Task: estimate the ωB97M-V/SMD//B3LYP-D4 result for the aqueous cleavage of the Si-N bond of Si(OH)3-N(SiH3)2 (a cluster model of silicon nitride) by OH⁻ with N(CH3)4⁺ (3 further explicit waters, etchant at 1 mol/L, its parts already together, associative path) (remark: this method missed its lab check).
Answer: electronic energy ΔE of the prereaction complex referenced to the free reactants -93.2 kJ/mol, ΔE‡_el (separated reactants → TS1, Si-O bond formation) -46.9 kJ/mol, E_el(adduct intermediate) − E_el(separated reactants) -87.1 kJ/mol, E_elec(TS2, Si–N breaking and H transfer) − E_elec(separated reactants) -41.7 kJ/mol and electronic energy of the post-reaction complex with respect to the separated reactants -112.2 kJ/mol

Task: estimate the DD-PBE0 result for the O-site F dopant in amorphous InGaZnO (In/Ga/Zn = 2/1/2) (at an O site originally bonded to Zn at 1.98 Å, In at 2.08 Å, In at 2.09 Å) (remark: a learned potential made the glass; not checked against measurements; one site in one model).
Answer: charge-state transition level (−/+) under the CBM -0.47 eV

Task: estimate the HSE06 ΔSCF on r2SCAN+rVV10 geometries result for a Cl atom (in BCl2; bonded to B, and to 2 Hf of the surface) of reacted BCl3 (split into BCl2 (on Hf and O) and Cl (on Hf)) on clean (001)-oriented monoclinic HfO₂ surface (coverage 0.95 per nm²) (remark: not checked against measurements; the surface is metastable, as it has a lower form; other products may be lower).
Answer: Cl 2p3/2 binding energy shift relative to Cl bonded to B in gas-phase BCl₃ -1.81 eV

Task: estimate the optB88-vdW//rev-vdW-DF2 result for the Al(C₂H₅)₂ + RhCl(PF₃)₂ → Al(C₂H₅)₂Cl + Rh(PF₃)₂ reaction with all species adsorbed on Al/Rh-terminated RhAl(110) (remark: this method puts whole depositions too far uphill).
Answer: reaction energy with each species adsorbed separately -0.99 eV

Q: What does r2SCAN+rVV10 give for the polar Pca2₁ phase of HfO₂ with 12.5 cat.% Gd and compensating vacancies on 3.12% of O sites ((001) film at -2% biaxial strain, one quasi-random Hf28Gd4O62 cell) (remark: not checked against measurements)?
A: The lattice constant a is 5.151 Å, the cell parameter b is 4.964 Å and the c-axis lattice parameter is 5.190 Å.

Task: estimate the scalar-relativistic MP2 result for a pair of neutral Cl and Cd atoms in vacuum (lowest electronic state found, relative to the separate atoms) (remark: not checked against measurements; the basis may hold a barely bound electron too tightly).
Answer: pair potential V(r) at r = 0.45 Å 2001.1 eV

Task: estimate the RPBE//rev-vdW-DF2 result for CF₂O(a) → CFO(a) + F(a) on the Rh(211) facet (remark: not checked against measurements).
Answer: reaction energy with each species adsorbed separately -1.20 eV

Q: What does r2SCAN give for a Zr-site vacancy (V_Zr) in Zr₃Al (Pm3̄m) (remark: this method missed its lab check on diffusion in compounds)?
A: The E_f,eff (300 °C, stoichiometric composition) is 2.15 eV.

Q: What does PBEsol ΔSCF on r2SCAN+rVV10 geometries give for a Cl atom (bonded to Si; accepting 2 H bonds from O) of intact adsorbed SiH3Cl on a-Al₂O₃ with OH coverage of 7.2 nm⁻² (coverage 0.90 per nm²) (remark: its lab check passed, but had no case like this; one small patch, and a learned potential made the glass; the surface is metastable, as it has a lower form; a bond of the surface opens)?
A: The Cl 2p3/2 XPS binding energy referred to the vacuum level of the surface before adsorption and calibrated to a single measured peak is 203.44 eV.

Q: What does r2SCAN+rVV10 give for the band of the wag of SiH2 bonded to Cl and Si (one mode per cell) at the reacting site before the step SiH2Cl* → SiH* + HCl(g) (at two bonded surface atoms (Si-SiH2Cl and Si-H)) on Si(110) surface with all other sites capped by H (1.3 nm² cell) (remark: not checked against measurements; this method's intensities are noisy on Si and Ge, and weak ones by twofold or more)?
A: The infrared intensity per cell for polarization perpendicular to the surface is 100 km/mol.

Task: estimate the r2SCAN+rVV10 result for the band of the antisymmetric deformation of CH3 bonded to C (6 modes per cell) at the reacting site after the step AsH2C(CH3)3(g) → AsHC(CH3)3* + H* (at two bonded surface atoms (bare Al and bare As)) on clean AlAs(110) (1.4 nm² cell) (remark: the product may have lower forms).
Answer: lowest harmonic normal-mode frequency within the band 1454 cm-1 and position of the band's highest-lying mode in the harmonic approximation 1496 cm-1

Q: What does ωB97M-V//PBE0-D3(BJ) give for gaseous [WMe5]2?
A: The E(S = 1) − E(S = 0) is 23.0 kJ/mol.